DFT results

Within LDA, Hf4MnFe3 in P4/mmm is found to have a magnetic moment of 0.03 μB per atom.

Mn2FeIr in Fm-3m was studied in r2SCAN, where its magnetic moment equals 1.76 μB per atom.